Within r²SCAN, sodium hopping between interstitial positions in hexagonal niobium diboride (NbB2) in P6/mmm is found to have a Bader charge on Na at the saddle point of 0.68 e, a transition-state sodium magnetic moment of 0 μB, a saddle-point relaxation volume of 19.7 Å3, a shortest Na-B interatomic distance at the saddle point of 1.95 Å and a shortest Na-Nb interatomic distance at the saddle point of 2.13 Å.
Sodium hopping between interstitial positions in orthorhombic rhodium monosilicide (RhSi) in Pnma (b is the shortest and c the longest lattice vector) was studied in r²SCAN, where its Bader charge on Na at the saddle point equals 0.70 e, its transition-state sodium magnetic moment equals 0 μB, its saddle-point relaxation volume equals 19.2 Å3, its shortest Na-Si interatomic distance at the saddle point equals 2.34 Å and its shortest Na-Rh interatomic distance at the saddle point equals 2.35 Å.
Within r²SCAN, sodium interstitial in amorphous MoN (initially placed in the largest voids and relaxed, averaged over sites) (remark: a learned potential made the glass) is found to have a net Bader charge on Na at the saddle point of the lowest-barrier jump of 0.82 e, an atoms-in-molecules (AIM) volume of Na at the saddle of the easiest diffusion jump of 6.9 Å3, a magnetic moment of Na at the saddle point of the lowest-barrier hop of 0 μB and a distance from Na to its nearest atom at the easiest hop's saddle of 2.15 Å.
Within r²SCAN, Na migration by the vacancy mechanism in Ni2Al3 in P-3m1 (on Al's site, paired with a vacancy of Al) is found to have a sodium Bader net charge in the minimum-energy state of 0.80 e, a μ(Na) in the lowest-energy state of 0 μB, a relaxation volume in the lowest-energy state of -0.5 Å3, a d_min(Na-Ni) in the lowest-energy configuration of 2.64 Å and a d_min(Na-Al) in the lowest-energy configuration of 3.06 Å.
sodium interstitial in amorphous W64B20N16 (initially placed in the largest voids and relaxed, averaged over sites) was studied in r²SCAN (remark: a learned potential made the glass), where its net Bader charge on Na at the saddle point of the lowest-barrier jump equals 0.74 e, its atoms-in-molecules (AIM) volume of Na at the saddle of the easiest diffusion jump equals 6.4 Å3, its magnetic moment of Na at the saddle point of the lowest-barrier hop equals 0 μB and its distance from Na to its nearest atom at the easiest hop's saddle equals 2.18 Å.